HSE06 + SOC predicts that electron transport in BaSnGeO5 (C2/c) has a thermopower at 900 K for a doping level of 1e+18 cm⁻³ of -501 uV/K, a thermopower at 900 K for a doping level of 1e+19 cm⁻³ of -305 uV/K and a thermopower at 900 K for a doping level of 1e+20 cm⁻³ of -130 uV/K.

r2SCAN + SOC gives valence-band holes in BiAsO4 (P21/c) a thermopower at 600 K for a doping level of 1e+18 cm⁻³ of 765 uV/K, a thermopower at 600 K for a doping level of 1e+19 cm⁻³ of 566 uV/K, a thermopower at 600 K for a doping level of 1e+20 cm⁻³ of 368 uV/K and a thermopower at 600 K for a doping level of 1e+21 cm⁻³ of 174 uV/K.

DFT (r2SCAN) gives rocksalt ScN (Fm-3m) a hole polaron binding energy (Fröhlich model) of 50 meV and an electron Fröhlich polaron binding energy of 42 meV.

HSE06 + SOC gives valence-band holes in Sr6YAl(BO3)6 (R-3) (remark: The holes are so heavy that they may hop rather than move in bands, which the calculation assumes) a maximum power factor divided by relaxation time at 300 K of 4.7 ×10¹⁰ W/(m K² s), a maximum power factor divided by relaxation time at 600 K of 5.1 ×10¹⁰ W/(m K² s) and a maximum power factor divided by relaxation time at 900 K of 4.9 ×10¹⁰ W/(m K² s).

DFT (r2SCAN) predicts that melilite-type Sr2CuSi2O7 has a √⟨u_c²⟩ of Sr at 298 K of 0.094 Å, an rms thermal displacement of Sr atoms normal to the c axis at 298 K of 0.099 Å, a √⟨u_c²⟩ of Cu at 298 K of 0.148 Å, an rms thermal displacement of Cu atoms normal to the c axis at 298 K of 0.084 Å, a √⟨u_c²⟩ of Si at 298 K of 0.073 Å and an rms thermal displacement of Si atoms normal to the c axis at 298 K of 0.082 Å.

DFT (r2SCAN) gives monoclinic Cu2SiS3 (Cc) (remark: signs depend on the cell's orientation) an e31 of -0.12 C/m2, an e32 of -0.11 C/m2, an e33 of -0.20 C/m2 and an e35 of -0.01 C/m2.

r2SCAN and r2SCAN+rVV10 predicts that BaAg2SnTe3S (P1) has a static dielectric constant of 14.5.

DFT (r2SCAN) gives BaPtF6 (R-3m) (remark: has imaginary modes) an ε_inf of 2.67, an optical refractive index of 1.64, a birefringence Δn of 0.077, an optical reflectivity at photon energies below Eg of 0.058, an electronic part of the polarisability (αel) of 10.1 Å³ per formula unit and a highest longitudinal-optic (LO) polar mode frequency of 614 1/cm.

DFT (PBEsol) predicts that MgMnPt6 (P4/mmm) has an a-axis resistivity at 300 K of 13 μΩ·cm and an electrical resistivity along the c axis at 300 K of 16 μΩ·cm.

DFT (r2SCAN) gives Zr2N2Se (P63/mmc) (evaluated at temperature T = 300 K) a wavenumber below which vibrational modes carry 50% of the heat current of 103 1/cm and a wavenumber below which vibrational modes carry 90% of the heat current of 200 1/cm.

HSE06 + SOC gives Ba5ZrN4F2 (Amm2) an intrinsic Seebeck coefficient at 900 K with DOS scattering of -905 uV/K.

DFT (r2SCAN) predicts that BaTb2O4 (Pnma) (evaluated at temperature T = 300 K) has a median velocity of phonons carrying heat along the best-conducting direction of 1.9 km/s and a median lifetime of the phonons responsible for heat conduction along the easiest heat-flow direction of 6.7 ps.